Computed values

Crystal	Symmetry	Theory	Energy of formation [eV per atom]
Bi5Rh2O12	C2/m	DFT (r2SCAN)	-1.13
BaAl<sub>2</sub>	No. 227	DFT (r2SCAN)	-0.24